Calculated properties

compound; symmetry; system; method; remark; VBM depth below vacuum [eV]; lab value
Al3PAsSb; P3m1, no. 156; (11-20) slab, 4.1 Å slab; DFT-LDA; -; 5.73; -
ZrSSe; P3m1, no. 156; 2D sheet, 2L; SCAN; doubtful; 6.15; -
BC8 Sn; -; (110) slab, H-terminated 8.4 Å slab; GGA-PBEsol; -; 4.47; -
GaAl2AsSb2; P3m1; (11-20) surface, 8.6 Å film; HSE06@PBE; -; 5.20; -
wurtzite ZnSe; P63mc; (10-10) surface, 3.4 Å film; GGA-PBEsol; -; 5.72; ZnSe (F-43m): ionisation energy = 6.76 eV
As2Te3; C2/m, no. 12; 2D sheet, 3L; r2SCAN+rVV10; -; 4.88; -
ScInN2; C2/m, no. 12; (010) slab, 6.5 Å slab; GGA-PBEsol; -; 4.40; -
Cd2SeS; Pmn21, no. 31; (100) slab, 8.6 Å slab; RPBE; -; 5.76; -